DFT results

amorphous InGaZnO4 (cooled at 3 K/ps), Ga atom (bonded to 4 O at 1.84 to 1.87 Å), defect-free, quenched sample 3
functional: r²SCAN with semicore states
remark: such values missed their lab check; a learned potential made the glass; the sign means little, as η is near 1
C_Q (e²qQ/h) of ⁷¹Ga: -16.2 MHz